First-principles data

With PET-OMAD, on a structure that it relaxed and DFT didn't, we obtain for KLi₂F₃ [Immm] (partner: Li(110)) a Wad on Li(110) (MLIP energies and geometry, not DFT-relaxed) of 0.66 J m⁻², a wetting ratio with the lithium (110) surface predicted by a machine-learning force field on a geometry optimised by that force field and not by DFT of 0.82 and an interfacial energy γ_int against Li(110) computed and optimized with a machine learning interatomic potential without DFT optimization of 0.11 J m⁻².